Calculated properties

4H-SiC [P63mc], W on C's site, 4H polytype, hexagonal (h) C site, charge +2, W relaxed off the site, like an interstitial beside a vacancy, no free-carrier scattering, averaged over directions / r²SCAN + T-matrix and Boltzmann transport (remark: this method missed its lab check on dopants that give free carriers; the defect's scattering is probably a little low) / defect concentration for a 10% reduction in lattice thermal conductivity at 300 K: 6.8e+17 per cm³ / defect concentration for a 50% reduction in lattice thermal conductivity at 300 K: 1.2e+19 per cm³
beta-gallium sesquioxide [C2/m], niobium-for-gallium substitution (Nb_Ga), Ga_oct site, q = +1, 1 unpaired electron, phonon–free-carrier scattering neglected, directional average / PBEsol (partly with r²SCAN force constants) + T-matrix and Boltzmann transport (remark: the same calculation in r2SCAN missed its lab check on dopants that give free carriers; the defect's scattering is probably a little low; leaves out scattering by the defect's spin or reorientation) / defect concentration for a 10% reduction in lattice thermal conductivity at 300 K: 1.2e+20 per cm³